Simulation summary

r²SCAN run on Pr2MgIrO6 in P21/c finished: shortest Ir–O bond length = 1.99 Å, shortest Mg–O bond length = 2.04 Å, shortest Pr–O bond length = 2.40 Å
r²SCAN run on RaSrHfZrO6 in P2_1/m, no. 11 finished: shortest Hf–O bond length = 2.05 Å, shortest Zr–O bond length = 2.06 Å, shortest Sr–O bond length = 2.62 Å, shortest Ra–O bond length = 2.83 Å
r²SCAN run on TiCoIrSi in F-43m finished: shortest Co–Si bond length = 2.57 Å, shortest Ti–Co bond length = 2.57 Å, shortest Ti–Ir bond length = 2.57 Å
r2SCAN+rVV10 run on U3NbSb5 in P6_3/mcm, no. 193 finished: shortest Nb–Sb bond length = 2.89 Å, minimum Sb–Sb interatomic distance = 3.06 Å, shortest U–Sb bond length = 3.14 Å
r2SCAN+U run on Li4MnTiO6 in C2 finished: shortest Mn–O bond length = 1.90 Å, shortest Ti–O bond length = 1.95 Å, shortest Li–O bond length = 2.01 Å
r2SCAN+U run on Mn2P3O10 in P-1, no. 2 finished: shortest P–O bond length = 1.48 Å, shortest Mn–O bond length = 1.94 Å
r2SCAN+U run on Cu3As4O6F6 in I23, no. 197 finished: shortest As–O bond length = 1.81 Å, shortest Cu–F bond length = 1.87 Å
r²SCAN run on NiRhAs4 in P2_1/c, no. 14 finished: shortest Ni–As bond length = 2.39 Å, shortest Rh–As bond length = 2.46 Å
r2SCAN+rVV10 run on La4HfAs5 in I4 finished: shortest Hf–As bond length = 2.78 Å, shortest La–As bond length = 2.99 Å
r²SCAN run on Sc2In2S in R-3m, no. 166 finished: shortest Sc–S bond length = 2.53 Å, minimum In–In interatomic distance = 2.82 Å
r2SCAN+U run on K2Tl3PuO6 in C2/m, no. 12 finished: shortest Pu–O bond length = 1.94 Å, shortest Tl–O bond length = 2.50 Å, shortest K–O bond length = 2.66 Å
r²SCAN run on Sc5IrPt2 in Pbam, no. 55 finished: shortest Sc–Ir bond length = 2.57 Å, shortest Sc–Pt bond length = 2.62 Å